We ran HSE06 on tin-site cobalt (Co_{Sn}) in rutile O₂Sn (charge +1, spin 1, about C2v symmetry, nucleus: Co with 6 O at 1.81 to 1.99 Å, part of the defect and with the most spin) (remark: transition-metal guests' couplings missed their lab check; the ground state is unsure; the orbital term is left out, and may be large) and found that its principal ⁵⁹Co hyperfine value (smallest in size) is 0.24 MHz, its principal ⁵⁹Co hyperfine value (middle in size) is -17.3 MHz, its principal ⁵⁹Co hyperfine value (largest in size) is -201 MHz and its core-polarization part of the isotropic ⁵⁹Co hyperfine coupling is -131 MHz. When interstitial H inside the layer in free-standing monolayer 1T-PtS2 is calculated with HSE06 (remark: the same atoms are lower as another defect; not checked against measurements), the binding energy of the free neutral atom to the sheet (positive if bound) is -0.95 eV. When an O atom (bonded to 1 P at 1.60 Å and 1 Ge at 1.75 Å with an angle of 141°; bonded to the added P; 3.5 Å into the amorphous GeO2 from the interface) at a Ge dangling bond (backed by three O) with P in place of the Ge (charge 0; 5.1 Å into the amorphous GeO2 from the interface) in a stack of nitrided GeO2 on Ge(001) is calculated with PBEsol ΔSCF on HSE06 geometries (remark: atoms' shifts narrowly missed their lab check; one small model of the interface), the core-level O 1s binding-energy shift (relative to the mean line inside the amorphous GeO2 without the defect) is 0.02 eV, the initial-state part of the O 1s shift (relative to the mean line inside the amorphous GeO2 without the defect) is 0.00 eV and the final-state (screening) part of the O 1s shift (relative to the mean line inside the amorphous GeO2 without the defect) is 0.02 eV. When the dissociation of adsorbed CH₃CH₂OH into adsorbed CH₃CHOH and H on C₆H₆-precovered Mo(110) (1.7 C₆H₆ per nm²) (surface cell area 1.75 nm²) is calculated with rev-vdW-DF2 (remark: not checked against measurements), the reaction energy (each species adsorbed separately) is -0.39 eV. We ran r2SCAN+rVV10 on Zn-Hf co-doped h-BN-like GaN (8.33% Zn, 8.33% Hf of cation sites), constrained to be planar (epitaxial constraint: wurtzite-phase (0001), biaxial strain 0%, single quasirandom configuration, Ga₄₀Zn₄Hf₄N₄₈) and found that its effective coordination number of Ga is 3.1, its mean bond length of Ga is 1.858 Å, its effective coordination number of Zn is 3.0, its mean bond length of Zn is 1.912 Å, its effective coordination number of Hf is 4.0 and its mean bond length of Hf is 2.023 Å. When AlCo (space group Pm3̄m) (under uniaxial compression along [100], all other stress components relaxed) is calculated with r2SCAN (remark: run without spin, though a magnetic state lies lower at the highest stress; past the first instability in r2SCAN), the distance between the Co-Co neighbours that the load stretches most (at 8% compressive strain) is 2.882 Å, the distance between the Co-Co neighbours that the load stretches most (at 10% compressive strain) is 2.900 Å, the distance between the Co-Co neighbours that the load stretches most (at 12% compressive strain) is 2.918 Å, the distance between the Co-Co neighbours that the load stretches most (at 14% compressive strain) is 2.938 Å, the distance between the Co-Co neighbours that the load stretches most (at 16% compressive strain) is 2.960 Å and the distance between the Co-Co neighbours that the load stretches most (at 18% compressive strain) is 2.984 Å. When a Ga atom (bonded to 4 O; 3.61 Å from the defect) at an O vacancy holding two H (charge 0; as two H on metals; the missing O was bonded to 1 In and 2 Ga; nearest metals Ga at 2.0 Å, In at 2.0 Å, Ga at 2.4 Å, Ga at 3.0 Å and Ga at 3.2 Å) in amorphous In-Ga oxide (In:Ga = 1:5) is calculated with LAK on r2SCAN geometries (remark: such values missed their lab check; a learned potential made the glass; the sign means little, as η is near 1), the quadrupole coupling C_Q of ⁷¹Ga is 16.6 MHz. We ran rev-vdW-DF2 on Ta(CH₃)₂Cl on C₂H₅-covered, Al-terminated Al₃Ta(110) (C₂H₅ coverage 2.9 nm⁻²) (surface cell area 1.4 nm²) and found that its net Bader charge on the adsorbate is -1.07 e, its work function change on adsorption is -0.43 eV and its highest harmonic wavenumber of the adsorbate is 2986 cm-1. When the formation of Ni(NO)* and cyclo[CCHCHCHCH]* from Ni(cyclo[CCHCHCHCH])(NO)* on the Ni₂Al₃(101̄1) surface terminated by Al atoms is calculated with optB88-vdW//rev-vdW-DF2 (remark: this method puts whole depositions too far uphill; a ligand is bound by another atom than usual), the reaction energy (each species adsorbed separately) is -0.55 eV. When the aqueous conversion of [TiO(C2H4NO2)2(OH)2]²⁻ (octahedral, singlet, ligand bound by 2 amine N and 1 carboxyl O) to [TiO(C2H4NO2)2(OH)2]²⁻ (octahedral, singlet, ligand bound by 1 amine N and 2 carboxyl O) (ligand, in any protonation state: glycinate) is calculated with ωB97M-V/SMD//B3LYP-D4 with 12 explicit outer waters and a learned potential's vibrations (remark: not checked against measurements; unsure by about 10 kJ/mol), the standard Gibbs energy change at 25 °C is 6.0 kJ/mol. When the reaction Ir(MeCp)(cod)* → Ir(MeCp)* + cod* on Ir(111) precovered with 5.6 CO per nm² (1.61 nm² cell, cod: 1,5-cyclooctadiene) is calculated with RPBE//rev-vdW-DF2 (remark: a lower path, on which other bonds change too, may exist; DFT didn't follow the whole path; the reactant is unbound in this method, so this means little), the activation barrier from the adsorbed reactant is 2.55 eV. We ran transition-state theory with Eckart tunneling on ωB97M-V//ωB97X-D3(BJ) on the gas-phase oxidative addition of HF to Rh(acac) to give RhH(acac)F (acac: acetylacetonate) (remark: this method missed its lab check on rates; a ground state's spin is unsure; needs a change of spin, so may be far slower; another path, which needs no crossing of spins, may set the rate; may be far slower at low pressure) and found that its log10 of the reaction probability per collision (100 °C, singlet path, high-pressure limit) is -5.2, its log10 of the reaction probability per collision (200 °C, singlet path, high-pressure limit) is -5.1, its log10 of the reaction probability per collision (300 °C, singlet path, high-pressure limit) is -5.0 and its log10 of the reaction probability per collision (400 °C, singlet path, high-pressure limit) is -4.9. We ran r2SCAN on a complex of gallium-site boron and the gallium self-interstitial (B_{Ga}–Gaᵢ) in wurtzite GaN (charge +1, Cs symmetry, local vibrational mode: the 2nd highest of 2, in a phonon gap) (remark: its lab check passed, but had no case like this) and found that its harmonic wavenumber is 502 cm-1, its harmonic wavenumber (¹⁰B in place of ¹¹B at the defect's B) is 508 cm-1 and its harmonic wavenumber (¹⁵N in place of ¹⁴N at an N 1.27 Å from the defect's B) is 493 cm-1. We ran PBEsol + Kubo-Greenwood on a random distribution of Pd on the Ti sublattice of Si₂Ti (space group Fddd) (mean over directions with stationary atoms, defect-to-lattice-site ratio 11.9:100, or 36% of the titanium positions) and found that its residual resistivity is 204 μΩ cm and its residual resistivity per defect concentration is 17 μΩ cm per % of sites. We ran LDA on zinc blende GaN doped with 16.7% Sb on the cation sites (zero external stress, random alloy modelled by one Ga₄₀Sb₈N₄₈ SQS) (remark: not checked against measurements; sensitive to the k-mesh or electronic state) and found that its energy relative to the wurtzite phase is 0.7 meV per formula unit. We ran r2SCAN on α-Ga2O3 (R-3c) with Cl on 1.04% of the O sites (6.5×10²⁰ cm⁻³) (periodic array of neutral dopants, at the undoped r2SCAN lattice, no spin-orbit coupling) (remark: the same calculation in HSE06 missed its lab check) and found that its Fermi level above the valence band edge is 4.407 eV, its optical effective mass of the electrons is 0.375 m_e and its unscreened plasma energy is 1.54 eV. When silicon-site tantalum (Ta_{Si}) in zinc-blende Si₀.₅Ge₀.₅ (space group F4̄3m) (an ordered alloy, charge 0, spin 1/2, about D2d symmetry, nucleus: Ge with 3 Si at 2.39 to 2.40 Å and 1 Ta at 2.53 Å, 2.53 Å from the atom with the most spin, mean of 4 alike) is calculated with PBEsol on HSE06 geometries, the net spin on the atom (in its Voronoi cell) is 0.023 electrons. We ran ωB97M-V//ωB97X-D3(BJ) on the gas-phase ion-pair formation e⁻ + SbMe2(NiPr2) → SbMe(NiPr2)⁺ + CH3⁻ + e⁻ (remark: not checked against measurements) and found that its thermochemical threshold energy at 0 K is 8.62 eV. We ran r2SCAN-D4/SMD//B3LYP-D4 with no outer waters on the aqueous conversion of [Ge(C7H5O3)(OH)3(H2O)] (trigonal bipyramidal, singlet, ligand bound by 1 carboxyl O, protonated at phenolic O) to [Ge(C7H5O3)(OH)3] (tetrahedral, singlet, ligand bound by 1 carboxyl O, protonated at phenolic O) (balanced by liquid water; ligand, in any protonation state: salicylate) (remark: not checked against measurements) and found that its standard Gibbs energy change at 25 °C is -13.1 kJ/mol. When an ordered monolayer of the silanetriol C8H20O3Si (O-H* + R-Si(OH)3 → O-Si(OH)2R* + H2O, R = octyl) on hydroxyl-terminated monoclinic HfO₂(1̄11) (2.3 terminal + 2.3 bridging OH per nm²) (molecules packed at 2.29 per nm², 1 to a cell) is calculated with r2SCAN+rVV10 on rev-vdW-DF2 geometries (remark: not checked against measurements; the silanes aren't cross-linked; protons moved, so the layer isn't quite the equation's product; includes a rearrangement of the surface), the reaction energy per molecule (from the uncoated surface and the gas, negative if favourable) is -2.29 eV. We ran r2SCAN ΔSCF on a complex of gallium-site magnesium and gallium-site silicon (Mg_{Ga}–Si_{Ga}) in beta-Ga₂O₃ (space group C2/m) (charge 0, on the Ga site with 6 O at 1.94 to 2.07 Å and the Ga site with 4 O at 1.84 to 1.87 Å, atom: Mg with 6 O at 2.00 to 2.12 Å, part of the defect) (remark: such values missed their lab check, which had only other elements; the frozen core may make Mg's shifts 10 to 20% too large) and found that its core-level Mg 2p binding-energy shift (relative to Mg on Ga's site at charge -1) is 0.54 eV, its initial-state part of the Mg 2p shift (relative to Mg on Ga's site at charge -1) is 0.51 eV and its final-state (screening) part of the Mg 2p shift (relative to Mg on Ga's site at charge -1) is 0.03 eV. When a C atom (in C2H5; bonded to 2 H and C, and to Rh of the surface; one of 2 alike) of the adsorbed product of the step ZnEt* → Zn* + Et* (earlier: ZnEt2 dissociates at its bond to Et) on Rh(111) (clean surface) (coverage = 1.01/nm2) is calculated with r2SCAN ΔSCF on r2SCAN+rVV10 geometries (remark: not checked against measurements; the product may have lower forms), the core-level C 1s binding-energy shift (relative to C bonded to 3 H and C in gaseous ZnEt2, after adding the adsorbate-free surface's work function) is -2.24 eV, the initial-state part of the C 1s shift (relative to C bonded to 3 H and C in gaseous ZnEt2, after adding the adsorbate-free surface's work function) is 1.29 eV and the final-state (screening) part of the C 1s shift (relative to C bonded to 3 H and C in gaseous ZnEt2, after adding the adsorbate-free surface's work function) is -3.53 eV. We ran HISS on oxygen vacancy (V_O) in the vicinity of the SiO₂/GaN(11̄00) interface (at a depth of 4.5 Å in amorphous SiO₂ from interface 1, 2-fold coordinated by Si) (remark: one site in one model; a metastable level in HSE06; the same calculation in HSE06 missed its lab check) and found that its transition level above valence band of GaN (+1/0) is 0.76 eV. When the short-circuited Ir/o-Hf₀.₅Zr₀.₅O₂/Ir heterostructure (polar Pca2_1 phase, all layers (111)-oriented) (6 cation planes thick, ordered alloy, fcc Ir strained to fit the film, abrupt single-domain model, polarization counted from cubic fluorite, with 1/2 F added for each outermost cation at its top interface) is calculated with r2SCAN+rVV10 (remark: not checked against measurements), the difference between the polarities in the two interfaces' mean electron barrier (polarized up minus down) is 0.01 eV, the energy difference between the polarities (polarized up minus down) is -0.52 J/m² and the voltage on the top electrode that makes both polarities equally stable (to first order) is 0.75 V. We ran PBEsol on interfacial H in the Rh(111)/SiO₂(0001) coincidence interface (crystalline SiO₂, α-quartz structure, O-terminated) (area per solute 0.81 nm², supercell with 13:4 surface cells, rotation angle 13.9°, in-plane strains in SiO₂ of -1.5% and -1.5%) (remark: the same calculation in r2SCAN missed its lab check; an idealized interface, with no sites tried inside the SiO2; the fracture surfaces are metastable; the bare oxygen-rich face may have a lower form) and found that its Rice-Wang change in the work of separation per solute atom (negative if embrittling) (solute on the Rh fracture surface) is -0.79 eV. We ran ωB97M-V/SMD//B3LYP-D4 on Si-Si bond cleavage in SiF₃-SiH₂OH (a cluster model of silicon) by HF₂⁻ in aqueous solution (extra explicit waters: 3, etchant: 1 M, mechanism: associative) (remark: this method missed its lab check) and found that its Gibbs energy barrier at 25 °C (largest rise from the reactants or any minimum reached first) is 49.4 kJ/mol, its log10 of the Eyring rate per bond in s⁻¹ (25 °C, 1 mol/L of etchant) is 4.1 and its log10 of the second-order Eyring rate constant per bond in L mol⁻¹ s⁻¹ (25 °C, dilute limit) is 8.8. When an O atom (bonded to 1 In and 2 Ga; to 2 In and 1 Ga without the defect; 1.79 Å from the defect) at an O vacancy (charge +2; the missing O was bonded to 1 In and 2 Ga; nearest metals Ga at 2.1 Å, In at 2.3 Å, Ga at 2.4 Å, Ga at 3.0 Å and In at 3.5 Å) in amorphous InGaO_x (In/Ga = 1/1) is calculated with r2SCAN (remark: such values missed their lab check; a learned potential made the glass), the quadrupole coupling C_Q of ¹⁷O is 5.03 MHz and the field-gradient asymmetry η is 0.74. When the reaction Sr(py)2* + 2 F* → Sr vacancy + SrF2(py)2(g) (py = pyridine) at a top Sr atom (originally bonded to 7 F) on SrF₂(111) slab (1.29 nm² surface cell) is calculated with RPBE//r2SCAN+rVV10 (remark: not checked against measurements; a state may be metastable; crowded by its periodic images), the desorption energy of the etch product is 3.20 eV. We ran ωB97X-D3(BJ) on the product complex of the gas-phase abstraction Ti(N(CH3)2)3Cp + OH → Ti(CH3NCH2)(N(CH3)2)2Cp + H2O (doublet) and found that its C-H distance (bond that the reaction breaks) is 3.04 Å, its C-H Mayer bond order (bond that the reaction breaks) is 0.00, its O-H distance (bond that the reaction forms) is 0.99 Å and its O-H Mayer bond order (bond that the reaction forms) is 0.95. When the PtSSe/PtS₂ heterobilayer (PtSSe on top, ordered S-Pt-Se from the bottom) at the midpoint between the AbC AcB and AbC BaC stackings (stacking listed bottom to top, anions in uppercase, layers strained to a common in-plane lattice constant) is calculated with rev-vdW-DF2 (remark: not checked against measurements), the electrostatic potential step (vacuum above minus below) is 690.0 mV. We ran RPBE-D3//r2SCAN+rVV10 on Hf(NMe2)4 adsorbed on bare diamond(100), with symmetric dimers (2×1) (coverage 0.99 per nm², reacted: split into HfC8H23N4 (on C) and H (on C), 1 C-H bond opened) (remark: the same calculation in r2SCAN+rVV10 missed its lab check; other products may be lower) and found that its reactive adsorption energy from the gas (negative if exothermic) is -5.80 eV. When the removal of one surface atom as GaF(g) on initially bare GaAs(110), after adsorbing 3.0 F per nm² (1.35 nm² cell) is calculated with rev-vdW-DF2//r2SCAN+rVV10 (remark: not checked against measurements; a rebuilt layer, which a real surface needn't reach; an upper bound), the removal energy (at the easiest site found, with any ligands taken from the surface) is 1.92 eV.